We ran r2SCAN on MgSc4S5 [I4/m] and found that its mean Bader basin volume (Mg) is 5.4 Å³, its mean Bader basin volume (Sc) is 10.8 Å³ and its mean Bader basin volume (S) is 25.6 Å³. We ran r2SCAN+rVV10 on C16H14O7 [P-1] and found that its mean Bader basin volume (C) is 8.9 Å³, its mean Bader basin volume (H) is 6.1 Å³ and its mean Bader basin volume (O) is 15.8 Å³.